DFT results

With HSE06, we obtain for a vacant O site with NH introduced, located close to where amorphous SiO$_{2}$ meets amorphous InGaZnO$_{4}$ in model 2 (0.5 Å into the amorphous InGaZnO4 from interface 1) (remark: one site in one model; a metastable level; the glass itself may hold the carrier; the passivant doesn't stay bonded at the defect; includes a wider rearrangement of the stack; this method missed its lab check) a +3/+2 trap level above the valence band edge of amorphous InGaZnO$_{4}$ of 0.95 eV and a +2/+1 trap level above the valence band edge of amorphous InGaZnO$_{4}$ of 0.37 eV.